Compound  Symmetry  System  Functional  Remark  Transition level ε(2+/0) measured from the VBM [eV]  Transition level ε(2+/0) measured down from the CBM [eV]
CaTe₂O₅  P2₁/c  Va_{O}, site 4e at 0.48 0.61 0.09  DD-RSH-CAM  further charges may be stable  3.24  2.95